{"compound": "Hg₁₀SSeTe₈", "space_group": "P1", "system": "neutral vacancy on the Hg sublattice (VHg) (site 2 of 10), 40-atom supercell, elemental reference states", "method": "SevenNet-l3i5 (machine-learned potential)", "ΔEf [eV]": 0.6}